Simulation summary

compound  theory  interfacial work of separation [J/m^2]  shortest distance across the interface [Å]  contact potential difference Φ(film) − Φ(substrate) [eV]
Nb₃Sn(100) (Pm-3n) covered by HfN(100) (Fm-3m)  r2SCAN+rVV10  2.89  2.09  -1.48